An H atom (neighbours In at 1.83 Å (which has 4 O), In at 2.16 Å (4 O), In at 2.21 Å (5 O); nearest O at 2.55 and 2.81 Å) at an O vacancy holding one H (charge +1; as H on metal; the missing O was bonded to 3 In; nearest metals In at 1.9 Å, In at 2.1 Å, In at 2.1 Å, Zn at 3.2 Å and Zn at 3.4 Å) in amorphous InGaZnO4 of low density (4.75 g/cm³) was studied in r2SCAN meta-GGA (remark: such values missed their lab check, which had only other elements; a learned potential made the glass), where its ²H C_Q equals 0.046 MHz and its electric field gradient asymmetry parameter equals 0.65.